Computed values

Cs5S2I [I4/mcm]
functional: r2SCAN+rVV10
computed E_g: 2.18 eV

Ag2TeSeS2 [No. 9]
functional: DFT-HSE06
computed E_g: 1.67 eV